Computed values

At the r²SCAN+rVV10 level, La-substituted polar orthorhombic ZrO<sub>2</sub> with La on 6.25% of cation sites and 1.56% of the O sites vacant to compensate it (clamped to the polar phase's (001) plane at 0% biaxial strain, in its own lowest orientation, one quasi-random Zr30La2O63 cell) (remark: not checked against measurements) shows an energy difference from the polar Pca2_1 film, E − E<sub>film</sub>(Pca2_1) of 0.0 meV per formula unit.
According to DFT-PBEsol, the point defect O<sub>i</sub> in zinc-blende ZnTe (in the lowest form on its migration path) (remark: not checked against measurements) has an Ω<sub>rel</sub> at q = 0 of 12.7 Å³.
According to DFT-r2SCAN, the (110) facet of Si<sub>2</sub>N<sub>2</sub>O (space group Cmc2<sub>1</sub>, #36) (sinoite structure, axes c < b < a, 18.7 Å slab, relaxed in the 1×1 cell, cut between atomic planes 1.47 Å apart, with N outermost on both sides, for the Si atom 0.41 Å below the outermost atom) has an outward relaxation relative to the bulk-terminated position of -0.39 angstrom, a lateral displacement relative to the bulk-terminated position of 0.20 angstrom, a q<sub>Bader</sub> of 3.02 e and a d<sub>min</sub>(Si-O) of 1.596 angstrom.
According to r²SCAN+rVV10, the band of the bend of CH bonded to two C and Co (the 5th highest in wavenumber of 6 such; 2 modes per cell) at the reacting site after the step CoCp(CO)2 → Co(C5H5)(CO)* + CO* on bare rhodium (111) substrate (1.0 nm² cell) (remark: not checked against measurements; the product may have lower forms) has an IR intensity per cell from the dynamic dipole normal to the surface of 0.5 km/mol.